DFT results

HSEsol run on Sr2CaPt6PdB2 in C2/m, Ag_Pt center, substituted fraction x = 1/18 finished: electronic density of states near the Fermi level (within about 0.4 eV) = 0.194 states/eV per atom
PBEsol run on orthorhombic RuB2, Ga_B center, 12.5% Ga-doped finished: electronic density of states near the Fermi level (within about 0.4 eV) = 0.270 states/eV per atom
rev-vdW-DF2 run on Y4C5 in Pbam, Zr_Y center (5-fold site), substituted fraction x = 1/16 (remark: doubtful: the cells may differ in a second way, such as a distortion that only some of them made, so their differences needn't come from the stated change) finished: electronic density of states near the Fermi level (within about 0.4 eV) = 0.310 states/eV per atom
HISS run on TiTa2VC3 in R3m finished: electronic density of states near the Fermi level (within about 0.4 eV) = 0.400 states/eV per atom
mBEEF run on Sc6As3PS2 in P-1, N_S center, substituted fraction x = 1/6 finished: electronic density of states near the Fermi level (within about 0.4 eV) = 0.272 states/eV per atom
r2SCAN run on Hf2Ti2VSe10, As_Se center (next to 1 Hf and 2 Ti) in a sheet, 10% As-doped finished: electronic density of states near the Fermi level (within about 0.4 eV) = 0.315 states/eV per atom, DOS spin polarization near EF = 37.80 %, total spin magnetic moment of the cell = 1.001 μB, largest atomic spin magnetic moment = 1.296 μB
LDA run on SrPt2In2 in P2_1/m, La_Sr center, 25% La-doped finished: electronic density of states near the Fermi level (within about 0.4 eV) = 0.500 states/eV per atom
r2SCAN+SOC run on A15 Nb3Al in Pm-3n, Be substituting for Al, 1 in 8 finished: electronic density of states near the Fermi level (within about 0.4 eV) = 1.175 states/eV per atom
PBEsol run on Hf6ZrNbN8 in P3m1, C_N center (site 7 of 8), 4.17% C-doped finished: electronic density of states near the Fermi level (within about 0.4 eV) = 0.261 states/eV per atom
LAK run on Bi2AsSe in R-3m, neutral V_Bi center, supercell of 28 atoms finished: electronic density of states near the Fermi level (within about 0.4 eV) = 0.437 states/eV per atom
PBEsol run on IrGaO4 in I41md, C substituting for O (next to 2 Ga and 1 Ir), 6.25% C finished: electronic density of states near the Fermi level (within about 0.4 eV) = 0.366 states/eV per atom
HSE06 run on MgSc6Ir5 in C2/m, Mn_Ir center (site 1 of 3), substituted fraction x = 1/10 finished: electronic density of states near the Fermi level (within about 0.4 eV) = 0.382 states/eV per atom
HSE06 run on YMn₂B₂ in #139, neutral Mn antisite on the Y site, 25-atom cell finished: electronic density of states near the Fermi level (within about 0.4 eV) = 0.270 states/eV per atom, DOS spin polarization near EF = -8.36 %, total spin magnetic moment of the cell = 29.53 μB, largest atomic spin magnetic moment = 4.572 μB
SCAN run on L12 NbRh3 finished: electronic density of states near the Fermi level (within about 0.4 eV) = 0.549 states/eV per atom
HSE06 run on Sr3MnFeO7 in I4mm, F_O center (next to 1 Fe and 1 Mn), substituted fraction x = 1/28 (remark: doubtful: the cell isn't fully relaxed) finished: electronic density of states near the Fermi level (within about 0.4 eV) = 0.037 states/eV per atom, DOS spin polarization near EF = 90.52 %, total spin magnetic moment of the cell = 29 μB, largest atomic spin magnetic moment = 3.977 μB
r2SCAN run on TaCo2 in Fd-3m finished: electronic density of states near the Fermi level (within about 0.4 eV) = 0.995 states/eV per atom, DOS spin polarization near EF = 0.40 %, largest atomic spin magnetic moment = 1.438 μB
r2SCAN run on MoW4Al in C2/m finished: electronic density of states near the Fermi level (within about 0.4 eV) = 0.527 states/eV per atom, polycrystalline shear modulus in the Voigt-Reuss-Hill approximation = 123.0 GPa, VRH-averaged elastic modulus E = 318.9 GPa, Mo5Al–W5Al mixing energy (C2/m endmembers as reference) = 20.98 meV per atom, isotropic Poisson ratio (VRH) = 0.296, aggregate compressional wave velocity VP = 5.295 km/s
r2SCAN run on SrCa2Cu9 in C2/m finished: electronic density of states near the Fermi level (within about 0.4 eV) = 0.415 states/eV per atom
MGGAC run on ZrPtGe in Pnma (remark: doubtful: the average over energy may be far from the value at the Fermi level itself, and can even change the other way) finished: electronic density of states near the Fermi level (within about 0.4 eV) = 0.235 states/eV per atom
r2SCAN+SOC run on ordered Ge1.5Si5.5C in P1, B_C center (next to 4 Si), substituted fraction x = 1/4 finished: electronic density of states near the Fermi level (within about 0.4 eV) = 0.092 states/eV per atom
BEEF-vdW run on SrCaAuSi3 in Fmmm, Ag_Au center, substituted fraction x = 1/4 finished: electronic density of states near the Fermi level (within about 0.4 eV) = 0.219 states/eV per atom
OFR2 run on NiBiSe in P213, neutral Se-on-Bi antisite, 24-atom cell finished: electronic density of states near the Fermi level (within about 0.4 eV) = 0.546 states/eV per atom
HSEsol run on Th7Te12 in P-6, neutral C_i center, supercell of 38 atoms finished: electronic density of states near the Fermi level (within about 0.4 eV) = 0.175 states/eV per atom
HSE06 run on IrSn in P-3m1, Zn_Sn center, substituted fraction x = 1/18 finished: electronic density of states near the Fermi level (within about 0.4 eV) = 0.333 states/eV per atom